* TiAg2N2 (space group P-3m1, #164): r²SCAN stiffness matrix element C33 219.6 GPa, stiffness matrix element C44 24.98 GPa, νH 0.352, polycrystalline longitudinal sound velocity 5.400 km s⁻¹, isotropic aggregate VS 2.582 km s⁻¹, Debye temperature ΘD from the average sound velocity 372.8 K
* Hf3C2N (space group P-3m1, #164): HSE06 stiffness matrix element C33 520.8 GPa, stiffness matrix element C44 205.9 GPa, νH 0.187, polycrystalline longitudinal sound velocity 6.388 km s⁻¹, isotropic aggregate VS 3.963 km s⁻¹, Debye temperature ΘD from the average sound velocity 564.8 K
* SnV7 (space group I4/mmm, #139): HSE06 stiffness matrix element C33 302.0 GPa, stiffness matrix element C44 15.65 GPa, νH 0.400, polycrystalline longitudinal sound velocity 5.982 km s⁻¹, isotropic aggregate VS 2.443 km s⁻¹, Debye temperature ΘD from the average sound velocity 341.6 K
* Ti2Co3Ge (space group P63/mmc): PBEsol stiffness matrix element C33 381.0 GPa, stiffness matrix element C44 39.18 GPa, νH 0.335, polycrystalline longitudinal sound velocity 6.404 km s⁻¹, isotropic aggregate VS 3.190 km s⁻¹, Debye temperature ΘD from the average sound velocity 461.6 K